Computed values

SrGa2B2O7 in R32 by r2SCAN meta-GGA => mean clamped-ion dielectric constant 2.539, mean long-wavelength refractive index 1.593, birefringence (ne − no) -0.040